Crystal & Space group & Functional & Remark & Energy of formation [eV/atom] \\
\hline
Mg$_{2}$GePBr$_{3}$ & #123 & GGA-PBEsol & - & -0.90 \\
Pd4Ni4Ge3Si5 & Pm & RPBE & doubtful: it includes the strain energy of another functional's geometry & -0.39 \\
ReSSe & #187 & DFT-LDA & - & -0.28 \\
lithium rubidium sulfate & #173 & PBEsol+D3 & - & -2.02 \\